Computed values

| Crystal | Space group | Case | Functional | Remark | Net spin on all the Hf atoms [electrons] | Net spin on all the O atoms [electrons] | Net spin on all the Sc atoms [electrons] | Net spin on all the Si atoms [electrons] |
|---|---|---|---|---|---|---|---|---|
| HfO2 | Pca21 | Sc on Hf's site next to Si on Hf's site, charge -2, spin 1/2, about C1 symmetry | DD-PBE0 on HSE06 geometries | the electron may be partly the host's own | 0.04 | 0.35 | 0.01 | 0.60 |